Calculated properties

r2SCAN run on Cs2PbO3 (Cmcm) finished: elastic constant (C11) = 72.0 GPa, elastic constant (C12) = 28.4 GPa, elastic constant (C13) = 15.4 GPa, elastic constant (C22) = 66.2 GPa, elastic constant (C23) = 28.8 GPa, elastic constant (C33) = 97.2 GPa
r2SCAN run on TlAg2PbF8 (P2/m) finished: site moments (Ag) = 0.32 μB